DFT results

r2SCAN gives AlHgPSe (space group R3m) a minimum optical phonon frequency ω_min at the Γ point (imaginary modes negative) of 43.09 cm^-1, a direction-averaged lattice contribution to the thermal conductivity at 300 K of 3.364 W m⁻¹ K⁻¹ and a 300 K lattice thermal conductivity (LTC) transverse to the c axis of 3.964 W m⁻¹ K⁻¹.